DFT-r2SCAN gives Hf₂Rh₅Pt (Pbam) a plasma frequency of 5.17 eV, a rms Fermi velocity of 5.05 ×10⁵ m/s, a resistivity times mean free path of 9.98 ×10⁻¹⁶ Ω m², a lowest plasma frequency of 4.98 eV, a highest plasma frequency of 5.52 eV and a resistivity times mean free path along best axis of 9.08 ×10⁻¹⁶ Ω m².

DFT-r2SCAN gives V₄FeRu (P4/mmm) a plasma frequency of 4.17 eV, a rms Fermi velocity of 3.40 ×10⁵ m/s, a resistivity times mean free path of 11.0 ×10⁻¹⁶ Ω m², a lowest plasma frequency of 3.55 eV, a highest plasma frequency of 4.44 eV and a resistivity times mean free path along best axis of 9.65 ×10⁻¹⁶ Ω m².

DFT-r2SCAN gives Mg₄IrCu₂ (R3̄m) a plasma frequency of 5.45 eV, a rms Fermi velocity of 6.88 ×10⁵ m/s, a resistivity times mean free path of 11.8 ×10⁻¹⁶ Ω m², a lowest plasma frequency of 4.74 eV, a highest plasma frequency of 5.77 eV and a resistivity times mean free path along best axis of 10.8 ×10⁻¹⁶ Ω m².

DFT-r2SCAN predicts that YMg2Ag2 (I4/mmm) has a plasma frequency of 6.06 eV, a rms Fermi velocity of 7.41 ×10⁵ m/s, a resistivity times mean free path of 10.3 ×10⁻¹⁶ Ω m², a lowest plasma frequency of 5.68 eV, a highest plasma frequency of 6.25 eV and a resistivity times mean free path along best axis of 9.65 ×10⁻¹⁶ Ω m².

DFT-r2SCAN gives CaPtAl2 (Cmcm) a plasma frequency of 4.76 eV, a rms Fermi velocity of 6.80 ×10⁵ m/s, a resistivity times mean free path of 15.4 ×10⁻¹⁶ Ω m², a lowest plasma frequency of 3.71 eV, a highest plasma frequency of 5.23 eV and a resistivity times mean free path along best axis of 13.2 ×10⁻¹⁶ Ω m².

DFT-r2SCAN gives Cu₃GaS₄ (I4̄2m) a plasma frequency of 3.58 eV, a rms Fermi velocity of 3.39 ×10⁵ m/s and a resistivity times mean free path of 14.6 ×10⁻¹⁶ Ω m².

DFT-r2SCAN predicts that YPdGe₂ (Immm) has a plasma frequency of 3.59 eV, a rms Fermi velocity of 5.37 ×10⁵ m/s, a resistivity times mean free path of 22.3 ×10⁻¹⁶ Ω m², a lowest plasma frequency of 2.44 eV, a highest plasma frequency of 4.33 eV and a resistivity times mean free path along best axis of 15.9 ×10⁻¹⁶ Ω m².

DFT-r2SCAN gives V₃AuC₂ (P6₃/mmc) a plasma frequency of 3.74 eV, a rms Fermi velocity of 2.78 ×10⁵ m/s, a resistivity times mean free path of 10.5 ×10⁻¹⁶ Ω m², a lowest plasma frequency of 3.68 eV, a highest plasma frequency of 3.77 eV and a resistivity times mean free path along best axis of 10.4 ×10⁻¹⁶ Ω m².

DFT-r2SCAN gives LaNb₄O₆ (P4/mmm) a plasma frequency of 3.23 eV, a rms Fermi velocity of 3.64 ×10⁵ m/s, a resistivity times mean free path of 19.3 ×10⁻¹⁶ Ω m², a lowest plasma frequency of 2.04 eV, a highest plasma frequency of 3.69 eV and a resistivity times mean free path along best axis of 15.5 ×10⁻¹⁶ Ω m².

DFT-r2SCAN predicts that Ca₃Ag₁₁ (Immm) has a plasma frequency of 4.98 eV, a rms Fermi velocity of 7.83 ×10⁵ m/s, a resistivity times mean free path of 16.5 ×10⁻¹⁶ Ω m², a lowest plasma frequency of 4.85 eV, a highest plasma frequency of 5.19 eV and a resistivity times mean free path along best axis of 15.0 ×10⁻¹⁶ Ω m².

DFT-r2SCAN predicts that Ca₄Pt₂Cu (R3̄m) has a plasma frequency of 3.40 eV, a rms Fermi velocity of 5.22 ×10⁵ m/s, a resistivity times mean free path of 23.0 ×10⁻¹⁶ Ω m², a lowest plasma frequency of 3.26 eV, a highest plasma frequency of 3.47 eV and a resistivity times mean free path along best axis of 21.9 ×10⁻¹⁶ Ω m².

DFT-r2SCAN predicts that Pt₆CuAl (P4/mmm) has a plasma frequency of 5.98 eV, a rms Fermi velocity of 4.46 ×10⁵ m/s, a resistivity times mean free path of 6.80 ×10⁻¹⁶ Ω m², a lowest plasma frequency of 5.88 eV, a highest plasma frequency of 6.04 eV and a resistivity times mean free path along best axis of 6.73 ×10⁻¹⁶ Ω m².

r2SCAN+rVV10 predicts that Fe₂RhSe₄ (C2/m) has a plasma frequency of 1.50 eV, a rms Fermi velocity of 2.04 ×10⁵ m/s, a resistivity times mean free path of 48.7 ×10⁻¹⁶ Ω m², a lowest plasma frequency of 1.19 eV, a highest plasma frequency of 1.66 eV and a resistivity times mean free path along best axis of 38.2 ×10⁻¹⁶ Ω m².

DFT-r2SCAN predicts that Ag₆CuSe₄ (I4̄2m) has a plasma frequency of 3.05 eV, a rms Fermi velocity of 4.91 ×10⁵ m/s, a resistivity times mean free path of 28.3 ×10⁻¹⁶ Ω m², a lowest plasma frequency of 0.81 eV, a highest plasma frequency of 3.70 eV and a resistivity times mean free path along best axis of 19.5 ×10⁻¹⁶ Ω m².

DFT-r2SCAN gives Sr₃MgPt₈ (R3m) a plasma frequency of 3.99 eV, a rms Fermi velocity of 4.68 ×10⁵ m/s, a resistivity times mean free path of 15.6 ×10⁻¹⁶ Ω m², a lowest plasma frequency of 3.96 eV, a highest plasma frequency of 4.00 eV and a resistivity times mean free path along best axis of 15.3 ×10⁻¹⁶ Ω m².

DFT-r2SCAN predicts that Zr₄N₅ (I4/m) has a plasma frequency of 3.42 eV, a rms Fermi velocity of 5.57 ×10⁵ m/s, a resistivity times mean free path of 23.9 ×10⁻¹⁶ Ω m², a lowest plasma frequency of 3.27 eV, a highest plasma frequency of 3.71 eV and a resistivity times mean free path along best axis of 21.7 ×10⁻¹⁶ Ω m².